First-principles data

Ti2Se in P63/mmc | PET-MAD-S 1.6 (machine-learned potential) | bulk modulus K 114 GPa
CsSe3 in P-1, +1.6% uniaxial strain along [001] | DFT-PBEsol | mean atomic volume 33.6 Å3/atom